DFT results

InPd2Zr(110) (P4/mmm), 9.6 Å slab by DFT-r2SCAN -> surface energy 1.07 J/m2
MgCdZn4O6 (C2/m), (100) surface, 19.5 Å film by MACE-MPA-0 (machine-learned potential) -> surface energy 0.75 J/m2